First-principles data

crystal & method & remark & result \\
\hline
Mo((CH3)3CN)* → Mo* + (CH3)3CN* on Mo(111) & rev-vdW-DF2 & this method missed its lab check & activation barrier from the adsorbed reactant 0.83 eV \\
Ir(CH2CHCH2)2(CH2CHCH)(ads) → Ir(CH2CHCH2)2(ads) + CH2CHCH(ads) on Ir(211) & optB88-vdW//rev-vdW-DF2 & the same calculation in rev-vdW-DF2 missed its lab check & activation barrier from the adsorbed reactant 0.18 eV \\
MoO(HCl)N_ads → MoON_ads + HCl_ads on Mo2N(001) (β phase, Mo/N surface termination) & RPBE//rev-vdW-DF2 & - & activation barrier from the adsorbed reactant 0.40 eV \\
the reaction AlH3(N(CH3)3)* → AlH3* + N(CH3)3* on Ru(0001) & RPBE//rev-vdW-DF2 & it probably has a faster way to split & activation barrier from the adsorbed reactant 1.20 eV; energy of the transition state relative to the gas-phase reactant -1.83 eV \\
the reaction Ti(cyclo[CCHCHCHCH])* → Ti* + cyclo[CCHCHCHCH]* on Si-terminated C49-TiSi2(021) (axes a < c < b) & RPBE//rev-vdW-DF2 & - & activation barrier from the adsorbed reactant 2.00 eV \\
elementary step CCC* → C2* + C* on Mo3Si(110) with Si termination & optB88-vdW//rev-vdW-DF2 & the same calculation in rev-vdW-DF2 missed its lab check & activation barrier from the adsorbed reactant 1.29 eV \\
elementary step SiH3Cl* + * → SiH3* + Cl* on tetragonal MoSi2(112) with Si termination & optB88-vdW//rev-vdW-DF2 & the same calculation in rev-vdW-DF2 missed its lab check & activation barrier from the adsorbed reactant 0.41 eV; energy of the transition state relative to the gas-phase reactant 0.01 eV \\
reaction Al(CH2CHCH2)(N(CH3)2)2* → Al(CH2CHCH2)(N(CH3)2)* + N(CH3)2* on Al/Co-terminated CoAl(110) & optB88-vdW//rev-vdW-DF2 & the same calculation in rev-vdW-DF2 missed its lab check; the program warned about an electronic state & activation barrier from the adsorbed reactant 0.67 eV \\